DFT results

crystal & symmetry & system & method & result \\
\hline
AgNi$_2$O$_6$Te & P1 & - & r²SCAN+U & occupation n_4d per Ag atom 9.5; silver 4d band centre (filled states only, valence band top at zero) -2.93 eV; occupation n_3d per Ni atom 8.2; nickel 3d band centre (filled states only, valence band top at zero) -3.11 eV; occupation n_5s per Te atom 0.7; tellurium 5s band centre (filled states only, valence band top at zero) -10.37 eV \\
CrSnF5 & Immm & - & r²SCAN+U & computed direct band gap 2.69 eV; computed SOC-corrected band gap 2.60 eV \\
C$_7$H$_5$BrN$_2$S & P-1 & - & r²SCAN+rVV10 & computed direct band gap 3.79 eV \\
GeI$_2$NdSm & P3m1 & - & r²SCAN+rVV10 & average electron effective mass 0.30 m_0 \\
Cs3LaF7 & Cm & - & DFT-r2SCAN & DOS effective mass m$_d$* of the conduction band 21 m_0; CB effective density of states at room temperature 2.4e+21 cm⁻³; effective mass of a hole (m*$_h$) 3.8 m_0; hole DOS effective mass 5.5 m_0; effective density of states in the valence band at room temperature 3.2e+20 cm⁻³; splitting between the top valence band and the next same-spin band 0.05 eV \\
BaF$_{11}$Hf$_2$ & Ibam & - & DFT-r2SCAN & Hf quadrupolar coupling constant C$_Q$ (absolute value) 1917 MHz; highest pure quadrupole resonance frequency of hafnium 401 MHz \\
CrPd$_{15}$Sn$_4$ & P4/mmm & 119Sn Mössbauer spectrum & DFT-r2SCAN & site-averaged isomer shift δ$_{IS}$ (CaSnO$_3$ or SnO$_2$ reference) 1.69 mm/s \\
Cl$_5$NaSn$_2$ & Pnnm & 119Sn Mössbauer spectrum & r²SCAN+rVV10 & site-averaged isomer shift δ$_{IS}$ (CaSnO$_3$ or SnO$_2$ reference) 3.87 mm/s \\
BrGeTe & C2/m & - & r²SCAN+rVV10 & hull distance 37 meV/atom; cohesive energy 2.96 eV per atom; mass density 4.93 g/cm^3; ΔH$_f$ (incl. SOC) -0.273 eV per atom \\
Br$_6$CsNaPu & P-31c & - & r²SCAN+rVV10 & conduction-band effective mass parallel to the ab plane 24 m_0 \\
CdSe$_4$Zn$_3$ & P-4m2 & - & r²SCAN+rVV10 & average electron effective mass 0.13 m_0 \\
Pd$_5$RhSc$_6$ & Cmmm & - & DFT-r2SCAN & occupation n_3d per Sc atom 1.7; occupied Sc 3d band center relative to the Fermi level -2.52 eV; occupation n_4d per Rh atom 8.5; occupied Rh 4d band center relative to the Fermi level -2.80 eV; occupation n_4d per Pd atom 9.3; occupied Pd 4d band center relative to the Fermi level -3.74 eV \\
BaO$_6$SnTe & P312 & 119Sn Mössbauer spectrum & DFT-r2SCAN & chemical isomer shift of tin relative to SnO$_2$ or CaSnO$_3$ 0.15 mm/s; Mössbauer quadrupole splitting of tin -0.43 mm/s; main component V$_{zz}$ of the EFG tensor at Sn 5.18 ×10²¹ V/m²; electric field gradient asymmetry η at the tin nucleus 0.00 \\
Ni$_2$SnU$_2$ & P4/mbm & - & DFT-r2SCAN & main component V$_{zz}$ of the EFG tensor at Ni 6.06 ×10²¹ V/m²; electric field gradient asymmetry η at the nickel nucleus 0.09; Ni quadrupolar coupling constant C$_Q$ (absolute value) 23.7 MHz; highest pure quadrupole resonance frequency of nickel 11.9 MHz; main component V$_{zz}$ of the EFG tensor at Sn 4.63 ×10²¹ V/m²; electric field gradient asymmetry η at the tin nucleus 0.00 \\
AlCCrTi & P-3m1 & - & DFT-r2SCAN & formation energy per atom -0.43 eV per atom \\
FrCmSe$_4$ & P4/nbm & - & r²SCAN+rVV10 shifted to the HSE06 gap & computed E$_{onset}$ − E$_g$ 0.83 eV; direct absorption onset at α = 10 μm⁻¹ 2.62 eV; coefficient of direct absorption for 589 nm light 0.052 per μm; ideal solar cell efficiency η (thickness L = 0.5 μm, direct absorption) 10.5 % \\
pyrochlore ytterbium stannate & - & - & DFT-r2SCAN & average Bader volume of Yb 12.5 Å³; average Bader volume of Sn 9.9 Å³; average Bader volume of O 13.2 Å³ \\
Ag$_2$Ge$_2$Sr & I4/mmm & - & DFT-r2SCAN & elastic stiffness constant C$_{11}$ 122 GPa; elastic stiffness constant C$_{12}$ 24.9 GPa; elastic stiffness constant C$_{13}$ 53.6 GPa; elastic stiffness constant C$_{33}$ 118 GPa; elastic stiffness constant C$_{44}$ 40.6 GPa; elastic stiffness constant C$_{66}$ 25.7 GPa \\
MgSnTi$_2$ & P4/mmm & - & DFT-r2SCAN & density of states at the Fermi energy 0.61 per eV per atom \\
Mg$_3$PdRu$_2$Sn$_3$ & P-62m & - & DFT-r2SCAN & volume-normalised absorption cross-section of a small spherical particle in water over 400–700 nm 15 μm²/μm³; volume-normalised absorption cross-section of a small spherical particle in water over 700–1350 nm 6.8 μm²/μm³ \\
Nb$_4$Rh$_5$Zn & P4/mmm & - & DFT-r2SCAN & unscreened intraband plasma energy 6.44 eV; unscreened plasma energy (minimum over polarisation directions) 5.76 eV; lowest plasmon energy 10.22 eV; plasmonic figure of merit −ε′/ε″ at 633 nm 0.04; solar absorptance α$_s$ (opaque) 34 %; T$_{lum}$ (film thickness 10 nm) 14 % \\
C$_4$PdSc$_3$ & Immm & - & DFT-r2SCAN & spectral width of the hyperbolic regime 0.23 eV; average interband ε₂ between 800 and 2500 nm 26 \\
C$_{14}$H$_{14}$Cl$_2$N$_2$O$_4$Zn & C2/c & - & r²SCAN + spin-orbit coupling & VB spin splitting 0.00 meV; k-linear spin-splitting coefficient of the valence band 0.00 eV Å; spin-splitting energy ΔE (CB) 0.00 meV; coefficient α of the linear-in-k spin splitting in the conduction band 0.00 eV Å \\
Ga$_3$IrZr$_2$ & Cm & - & DFT-r2SCAN & computed SOC-corrected band gap 0.00 eV \\